Computed values

Sn$_{2}$ZnBeAs$_{4}$ (I$\bar{4}$) by AK13 (remark: doubtful) → mean electron effective mass 0.11 m_e
VLiNaKSe$_{4}$ (I$\bar{4}$) by r2SCAN-L → mean electron effective mass 1.35 m_e
ordered In$_{0.25}$Al$_{0.75}$P$_{0.5}$Sb$_{0.25}$As$_{0.25}$ (Cm) by DFT (LDA) → mean electron effective mass 0.21 m_e
Zn$_{3}$BeS$_{2}$Se$_{2}$ (Pm) by DFT-PBEsol → mean electron effective mass 0.19 m_e
Au2BrI (P-421m) by r2SCAN+D3(BJ) (remark: doubtful) → mean electron effective mass 0.58 m_e
ZnCa$_{4}$Se$_{5}$ (R$\bar{3}$m) by DFT-r2SCAN → mean electron effective mass 0.54 m_e
Mg2Cd2HgTe5 (R3m) by TASK → mean electron effective mass 0.14 m_e
ordered Mg$_{0.5}$Cd$_{0.5}$SnO$_{3}$ (R3) by DFT (LDA) → mean electron effective mass 0.22 m_e
PdLi$_{2}$H$_{6}$ (Fm$\bar{3}$m) by DFT-PBEsol → mean electron effective mass 0.36 m_e
LaBrI$_{2}$ (Cmcm) by r2SCAN+D3(BJ) → mean electron effective mass 2.01 m_e
GaIn$_{2}$P$_{3}$ (R3) by OFR2 → mean electron effective mass 0.09 m_e
KCsPH (P3m1) by DFT (LDA) (remark: doubtful: it relaxed to a cell whose proportions differ from the given one's by over 8%) → mean electron effective mass 0.32 m_e
AlLaCN$_{2}$O$_{2}$ (P3m1) by vdW-DF3-opt1 → mean electron effective mass 1.27 m_e
MgMn3SeTe3 (C2) by DFT-PBEsol → mean electron effective mass 2.23 m_e
K$_{5}$H$_{4}$F (R$\bar{3}$m) by DFT-r2SCAN → mean electron effective mass 0.56 m_e
Ca$_{2}$Ba$_{2}$P$_{2}$O (I4/mmm) by WC → mean electron effective mass 0.17 m_e
Li4NCl (R-3m), -0.5% biaxial strain in the (0001) plane by GLLB-SC → mean electron effective mass 0.49 m_e
HfScLaBaO$_{6}$ (R3) by OFR2 → mean electron effective mass 0.68 m_e
PbB$_{2}$HfO$_{6}$ (R$\bar{3}$) by DFT (LDA) → mean electron effective mass 0.68 m_e
NaLi2VO4 (I-42m) by MS2 → mean electron effective mass 2.25 m_e
HgK$_{2}$Br$_{3}$Cl (Cm) by DFT (LDA) (remark: doubtful: it relaxed to a cell whose proportions differ from the given one's by over 8%) → mean electron effective mass 0.31 m_e
Al3GaSe8 (P1) by r2SCAN+D4 → mean electron effective mass 0.33 m_e
Pt$_{3}$Rb$_{2}$Se$_{4}$ (Fmmm) by DFT-PBEsol → mean electron effective mass 0.64 m_e
Ga$_{2}$In$_{2}$YN$_{5}$ (Imm2) by BEEF-vdW → mean electron effective mass 0.10 m_e